{"formula": "Fe₂Ge", "sg": "P6̄2m, hexagonal", "xc": "DFT-r2SCAN", "ρ_calc [g/cm^3]": 8.17, "energy relative to the most stable decomposition products [meV per atom]": 107, "energy of cohesion [eV/atom]": 4.36, "density of states at the Fermi energy [per eV per atom]": 0.40}
{"formula": "Y2Zr2N3", "sg": "C2/m", "xc": "DFT-r2SCAN", "ρ_calc [g/cm^3]": 6.16, "energy relative to the most stable decomposition products [meV per atom]": 42, "energy of cohesion [eV/atom]": 6.53, "density of states at the Fermi energy [per eV per atom]": 0.33}
{"formula": "CaInSn", "sg": "P63/mmc", "xc": "DFT-PBEsol", "ρ_calc [g/cm^3]": 5.47, "energy relative to the most stable decomposition products [meV per atom]": 30, "density of states at the Fermi energy [per eV per atom]": 0.16}
{"formula": "InAsS3", "sg": "Cmc21", "xc": "rev-vdW-DF2", "ρ_calc [g/cm^3]": 4.33, "energy relative to the most stable decomposition products [meV per atom]": 10}
{"formula": "Nb₅BeSi₂", "sg": "I4/mcm, tetragonal", "xc": "DFT-r2SCAN", "ρ_calc [g/cm^3]": 6.95, "energy relative to the most stable decomposition products [meV per atom]": 114, "energy of cohesion [eV/atom]": 6.16, "density of states at the Fermi energy [per eV per atom]": 0.44}
{"formula": "MgGaON", "sg": "Pca2₁, orthorhombic", "xc": "DFT-r2SCAN", "ρ_calc [g/cm^3]": 4.39, "energy relative to the most stable decomposition products [meV per atom]": 131, "energy of cohesion [eV/atom]": 4.73}
{"formula": "GdB₃O₆", "sg": "P2₁/c, monoclinic", "xc": "DFT-r2SCAN", "ρ_calc [g/cm^3]": 4.16, "energy of cohesion [eV/atom]": 6.86}
{"formula": "Li2PtGe2", "sg": "R-3m", "xc": "DFT-r2SCAN", "ρ_calc [g/cm^3]": 8.23, "energy relative to the most stable decomposition products [meV per atom]": 49, "energy of cohesion [eV/atom]": 3.80, "density of states at the Fermi energy [per eV per atom]": 0.24}
{"formula": "GePS", "sg": "Pnma, orthorhombic", "xc": "DFT-r2SCAN", "ρ_calc [g/cm^3]": 2.73, "energy relative to the most stable decomposition products [meV per atom]": 69, "energy of cohesion [eV/atom]": 3.57}
{"formula": "MnFeIrSi", "sg": "P4/nmm, tetragonal", "xc": "DFT-r2SCAN", "ρ_calc [g/cm^3]": 11.29, "energy relative to the most stable decomposition products [meV per atom]": 137, "energy of cohesion [eV/atom]": 5.32, "density of states at the Fermi energy [per eV per atom]": 0.50}
{"formula": "K₂LiCoH₆", "sg": "R3̄m, rhombohedral", "xc": "r2SCAN+rVV10", "ρ_calc [g/cm^3]": 2.24, "energy relative to the most stable decomposition products [meV per atom]": 26, "energy of cohesion [eV/atom]": 2.61}
{"formula": "Cr2Te2Se", "sg": "R-3m", "xc": "r2SCAN+rVV10", "ρ_calc [g/cm^3]": 6.11, "energy relative to the most stable decomposition products [meV per atom]": 52, "energy of cohesion [eV/atom]": 3.55}
{"formula": "PdRe2O8", "sg": "C2", "xc": "vdW-DF3-opt2", "ρ_calc [g/cm^3]": 5.87}
{"formula": "Fe₇Ga₅Al₁₉", "sg": "Pm, monoclinic", "xc": "DFT-r2SCAN", "ρ_calc [g/cm^3]": 4.81, "energy relative to the most stable decomposition products [meV per atom]": 25, "energy of cohesion [eV/atom]": 3.88}
{"formula": "ScCo₂Si₂", "sg": "I4/mmm, tetragonal", "xc": "DFT-PBEsol", "ρ_calc [g/cm^3]": 5.49, "energy relative to the most stable decomposition products [meV per atom]": -22, "density of states at the Fermi energy [per eV per atom]": 0.51}
{"formula": "GdAlTeO₆", "sg": "P3̄1c, trigonal", "xc": "DFT-r2SCAN", "ρ_calc [g/cm^3]": 6.20, "energy relative to the most stable decomposition products [meV per atom]": -11, "energy of cohesion [eV/atom]": 5.55}
{"formula": "GaAlSe₃", "sg": "R3m, rhombohedral", "xc": "r2SCAN+rVV10", "ρ_calc [g/cm^3]": 4.83, "energy relative to the most stable decomposition products [meV per atom]": 13, "energy of cohesion [eV/atom]": 3.81}
{"formula": "VO", "sg": "Cmcm, orthorhombic", "xc": "r2SCAN+U", "ρ_calc [g/cm^3]": 5.57, "energy relative to the most stable decomposition products [meV per atom]": 34, "experiment": "VO (Fm-3m): density = 5.758 g/cm³"}
{"formula": "Ge₃N₄", "sg": "I4̄3d, cubic", "xc": "DFT-r2SCAN", "ρ_calc [g/cm^3]": 5.77, "energy relative to the most stable decomposition products [meV per atom]": 58, "energy of cohesion [eV/atom]": 4.50, "experiment": "Ge3N4 (phase not stated): density = 5.25 g/cm³ (300 K)"}
{"formula": "WPtGa4", "sg": "F222", "xc": "DFT-r2SCAN", "ρ_calc [g/cm^3]": 12.08, "energy relative to the most stable decomposition products [meV per atom]": 129, "energy of cohesion [eV/atom]": 4.39}
{"formula": "MoRe₃Si₄", "sg": "R3, rhombohedral", "xc": "DFT-r2SCAN", "ρ_calc [g/cm^3]": 11.61, "energy relative to the most stable decomposition products [meV per atom]": 65, "energy of cohesion [eV/atom]": 6.17, "density of states at the Fermi energy [per eV per atom]": 0.61}
{"formula": "Cd₃Ga₂As₂Se₂S", "sg": "Imm2, orthorhombic", "xc": "DFT-r2SCAN", "ρ_calc [g/cm^3]": 5.32, "energy relative to the most stable decomposition products [meV per atom]": 26, "energy of cohesion [eV/atom]": 2.89}
{"formula": "HfVSi", "sg": "P4/nmm", "xc": "DFT-r2SCAN", "ρ_calc [g/cm^3]": 9.00, "energy relative to the most stable decomposition products [meV per atom]": -85, "energy of cohesion [eV/atom]": 6.02, "density of states at the Fermi energy [per eV per atom]": 0.39}
{"formula": "Sr2AgO3", "sg": "Immm", "xc": "DFT-r2SCAN", "ρ_calc [g/cm^3]": 5.85, "energy relative to the most stable decomposition products [meV per atom]": -10, "energy of cohesion [eV/atom]": 4.61, "density of states at the Fermi energy [per eV per atom]": 0.10}
{"formula": "ordered In₀.₅Ga₀.₅Te", "sg": "R3m, rhombohedral", "xc": "DFT-r2SCAN", "ρ_calc [g/cm^3]": 5.27, "energy relative to the most stable decomposition products [meV per atom]": 25, "energy of cohesion [eV/atom]": 2.88}
{"formula": "ordered Hf₁.₅Zr₀.₅NbAl", "sg": "Pm, monoclinic", "xc": "DFT-r2SCAN", "ρ_calc [g/cm^3]": 9.26, "energy relative to the most stable decomposition products [meV per atom]": 37, "energy of cohesion [eV/atom]": 5.85, "density of states at the Fermi energy [per eV per atom]": 0.70}
{"formula": "CsNbO₂F₂", "sg": "Pc, monoclinic", "xc": "DFT-r2SCAN", "ρ_calc [g/cm^3]": 4.81, "energy relative to the most stable decomposition products [meV per atom]": -7, "energy of cohesion [eV/atom]": 5.54}
{"formula": "NbPtGa", "sg": "F4̄3m, cubic", "xc": "DFT-r2SCAN", "ρ_calc [g/cm^3]": 10.85, "energy relative to the most stable decomposition products [meV per atom]": -46, "energy of cohesion [eV/atom]": 5.71}
{"formula": "Sc3ON2", "sg": "Immm", "xc": "DFT-r2SCAN", "ρ_calc [g/cm^3]": 4.42, "energy relative to the most stable decomposition products [meV per atom]": -4, "energy of cohesion [eV/atom]": 6.69, "density of states at the Fermi energy [per eV per atom]": 0.20}
{"formula": "ordered GeSe₀.₅S₀.₅", "sg": "Pmn2₁, orthorhombic", "xc": "r2SCAN+rVV10", "ρ_calc [g/cm^3]": 4.75, "energy relative to the most stable decomposition products [meV per atom]": 31, "energy of cohesion [eV/atom]": 3.72}
{"formula": "CsZnGaSb2", "sg": "I-4m2", "xc": "DFT-HSE06", "ρ_calc [g/cm^3]": 5.31, "energy relative to the most stable decomposition products [meV per atom]": 36}
{"formula": "BaFe4P12", "sg": "Im-3", "xc": "DFT-r2SCAN", "ρ_calc [g/cm^3]": 4.96, "energy relative to the most stable decomposition products [meV per atom]": 83, "energy of cohesion [eV/atom]": 4.04, "density of states at the Fermi energy [per eV per atom]": 0.28}